c-Si, Se on a lattice site neighboring Te on a lattice site, charge +1, spin 1/2, about C3v symmetry, nucleus: Te with 3 Si at 2.57 Å, part of the defect, 4.08 Å from the atom with the most spin by PBEsol on HSE06 geometries (remark: probably depends on the cell's size; sensitive to the k-mesh; the isotropic part lacks core polarization; in a test radical the isotropic part was over 25% off the all-electron value) -> isotropic hyperfine constant a_iso of tellurium-125 -449 MHz, anisotropic ¹²⁵Te hyperfine constant b (A∥ = a + 2b) -2.99 MHz
zinc-blende GaP (F-43m), Te on P's site next to a vacancy of P, charge +1, spin 1/2, about C1 symmetry, nucleus: Te with 4 Ga at 2.62 to 2.89 Å, part of the defect, 4.24 Å from the atom with the most spin by PBEsol on HSE06 geometries (remark: this charge is never the stable one; the isotropic part lacks core polarization; in a test radical the isotropic part was over 25% off the all-electron value) -> isotropic hyperfine constant a_iso of tellurium-125 -158 MHz, anisotropic ¹²⁵Te hyperfine constant b (A∥ = a + 2b) -15.9 MHz